DFT-r2SCAN run on Zn2CdAl2Se6 (P1, No. 1) finished: hole conductivity effective mass (directional harmonic mean) = 1.022 mₑ, maximum zone-centre vibrational frequency of the computational cell = 362.9 cm⁻¹, enthalpy of mixing ΔH_mix from the R3 end members Zn3Al2Se6 and Cd3Al2Se6 = 1.380 meV/atom
DFT-PBEsol run on Zn3Ta2O8 (Cmce, No. 64) (remark: doubtful) finished: hole conductivity effective mass (directional harmonic mean) = 2.578 mₑ
EV93 run on LiGaS2 (I-42d, No. 122) finished: hole conductivity effective mass (directional harmonic mean) = 0.710 mₑ
rSCAN run on NaBrF2 (P6_3/mmc, No. 194) finished: hole conductivity effective mass (directional harmonic mean) = 1.262 mₑ
DFT-r2SCAN run on SrAg2Te2 (I4/mmm, No. 139) finished: hole conductivity effective mass (directional harmonic mean) = 0.441 mₑ
DFT-r2SCAN run on ScTaO4 (Cmmm, No. 65) finished: hole conductivity effective mass (directional harmonic mean) = 2.079 mₑ
DFT-r2SCAN run on B5N3P2 (Imm2, No. 44) finished: hole conductivity effective mass (directional harmonic mean) = 0.356 mₑ, median ħω of optical transitions = 8.112 eV
DFT (LDA) run on B4P2AsSb (P-4m2, No. 115) finished: hole conductivity effective mass (directional harmonic mean) = 0.255 mₑ
DFT-PBEsol run on MgCdSi2As4 (I-4, No. 82) finished: hole conductivity effective mass (directional harmonic mean) = 0.198 mₑ, G_VRH = 29.55 GPa, VRH-averaged elastic modulus E = 77.00 GPa, stiffness matrix element C11 = 98.63 GPa, stiffness matrix element C12 = 49.44 GPa
WC run on Ba2HfSe4 (I4/mmm, No. 139) finished: hole conductivity effective mass (directional harmonic mean) = 0.690 mₑ
DFT-PBEsol run on YCuSe2 (R-3m, No. 166) finished: hole conductivity effective mass (directional harmonic mean) = 0.447 mₑ, stiffness matrix element C11 = 58.19 GPa, stiffness matrix element C12 = 27.60 GPa, stiffness matrix element C13 = 46.44 GPa, stiffness matrix element C33 = 160.1 GPa
AM05 run on Pb2Mg2S3Se (Pmm2, No. 25) finished: hole conductivity effective mass (directional harmonic mean) = 0.543 mₑ